Calculated properties

Compound & Theory & Remark & Nearest-neighbour distance to Mo at the preferred adsorption site [Å] & h$_{ad}$ at the global-minimum site (zero at the clean surface's outermost atom) [Å] & q$_{Bader}$ at the most stable adsorption site [e] & Absolute Hirshfeld spin moment of the adatom at its most stable site [μB] \\
\hline
isolated Mo adatom on Mo(110) with in-surface Zr at a concentration of 1/4 ML & r2SCAN+rVV10 & the added element's arrangement is assumed & 2.45 & 1.48 & -0.29 & 0.00 \\